DFT results

With ωB97X-D3(BJ), we obtain for gaseous ZrF4(SMe2)⁻ (doublet, in loosely held pieces, anion of: (dimethyl sulfide)tetrafluorozirconium) a zero-point energy of 2.149 eV. Calculations on gaseous Cu(O2CH)2⁺ (singlet, cation of: bis(formato)copper) with ωB97X-D3(BJ) yield a zero-point energy of 1.332 eV. With ωB97X-D3(BJ), we obtain for gaseous ScH2(OH)⁻ (doublet, anion of: dihydrido(hydroxo)scandium) a zero-point energy of 0.535 eV, a lowest harmonic wavenumber of 139 cm-1 and a highest harmonic wavenumber of 3982 cm-1. Calculations on gaseous Lu(OH) (name: hydroxolutetium) with ωB97X-D3(BJ) yield a zero-point energy of 0.327 eV. Calculations on gaseous ZrCl(OMe)⁺ (doublet, cation of: chloro(methoxo)zirconium) with ωB97X-D3(BJ) yield a zero-point energy of 1.178 eV, a lowest harmonic wavenumber of 54 cm-1 and a highest harmonic wavenumber of 3194 cm-1. Calculations on gaseous CHFClI⁺ (doublet, cation of: chlorofluoroiodomethane) with ωB97X-D3(BJ) yield a zero-point energy of 0.561 eV, a lowest harmonic wavenumber of 150 cm-1 and a highest harmonic wavenumber of 3186 cm-1. With ωB97X-D3(BJ), we obtain for gaseous Si(SH)2⁺ (doublet, cation of: bis(sulfanyl)silicon) a zero-point energy of 0.544 eV, a lowest harmonic wavenumber of 128 cm-1 and a highest harmonic wavenumber of 2704 cm-1. Calculations on gaseous Si(SiH3)Cl2⁺ (singlet, cation of: dichloro(silyl)silicon) with ωB97X-D3(BJ) yield a zero-point energy of 0.797 eV and a highest harmonic wavenumber of 2332 cm-1. Calculations on gaseous Se(SiMe3)Cl⁻ (doublet, anion of: chloro(trimethylsilyl)selenium) with ωB97X-D3(BJ) yield a zero-point energy of 3.071 eV. With ωB97X-D3(BJ), we obtain for gaseous CrS3⁺ (doublet, rearranged, cation of: chromium trisulfide) a zero-point energy of 0.118 eV. With ωB97X-D3(BJ), we obtain for gaseous TaCl4(OSiMe3) (name: tetrachloro(trimethylsiloxo)tantalum) a zero-point energy of 3.310 eV. Calculations on gaseous HfCpF⁺ (doublet, cation of: (cyclopentadienyl)fluorohafnium) with ωB97X-D3(BJ) yield a zero-point energy of 2.361 eV. With ωB97X-D3(BJ), we obtain for gaseous SnCl3(NEtMe)⁻ (doublet, anion of: trichloro(ethylmethylamido)tin) a zero-point energy of 3.078 eV. Calculations on gaseous ZnMe(StBu) (name: (tert-butanethiolato)(methyl)zinc) with ωB97X-D3(BJ) yield a zero-point energy of 4.350 eV. With ωB97X-D3(BJ), we obtain for gaseous TeI4⁺ (doublet, rearranged, cation of: tellurium tetraiodide) a zero-point energy of 0.062 eV, a lowest harmonic wavenumber of 11 cm-1 and a highest harmonic wavenumber of 251 cm-1. Calculations on gaseous HfI4 (name: hafnium tetraiodide) with ωB97X-D3(BJ) yield a zero-point energy of 0.071 eV, a lowest harmonic wavenumber of 44 cm-1 and a highest harmonic wavenumber of 238 cm-1. Calculations on gaseous Sn(dmamp)⁺ (singlet, cation of: (1-dimethylamino-2-methyl-2-propoxo)tin) with ωB97X-D3(BJ) yield a zero-point energy of 5.498 eV. Calculations on gaseous GeCl3(dmp) (name: trichloro(3-dimethylaminopropyl)germane) with ωB97X-D3(BJ) yield a zero-point energy of 4.764 eV. Calculations on gaseous LaO⁻ (singlet, anion of: lanthanum monoxide) with ωB97X-D3(BJ) (remark: the ion may have a lower form) yield a zero-point energy of 0.048 eV and a harmonic wavenumber of 773 cm-1. With ωB97X-D3(BJ), we obtain for gaseous AsH2Me (name: methylarsine) a zero-point energy of 1.443 eV, a lowest harmonic wavenumber of 199 cm-1 and a highest harmonic wavenumber of 3184 cm-1. With ωB97X-D3(BJ), we obtain for gaseous SrBr2 (name: strontium dibromide) a zero-point energy of 0.028 eV. With ωB97X-D3(BJ), we obtain for gaseous PdH(acac)⁺ (doublet, rearranged, cation of: (acetylacetonato)hydridopalladium) a zero-point energy of 3.402 eV. Calculations on gaseous Rh(allyl)(CO)2⁻ (doublet, anion of: (allyl)dicarbonylrhodium) with ωB97X-D3(BJ) yield a zero-point energy of 2.301 eV. With ωB97X-D3(BJ), we obtain for gaseous W(NtBu)2⁺ (doublet, cation of: bis(tert-butylimido)tungsten) a zero-point energy of 6.959 eV.